Calculated properties

DFT (LDA) predicts that Sr-doped rock-salt CaO (2 Sr replacing Ca in 16 formula units) (one quasi-random cell, stress-free, space group Fmmm, pseudocubic axes a ≤ b ≤ c) (remark: the same calculation in r2SCAN+rVV10 missed its lab check) has a soft-mode frequency ω<sub>s</sub> in the a direction of 251 cm-1, a polar soft-mode frequency ω<sub>SM</sub> along b of 251 cm-1, a frequency of the soft mode polarized along c of 249 cm-1, a relative weight of the soft mode in the phonon part of the permittivity (E ∥ a) of 0.34, a soft-mode fraction of the ionic dielectric constant along b of 0.34 and a soft-mode fraction of the ionic dielectric constant along c of 0.68.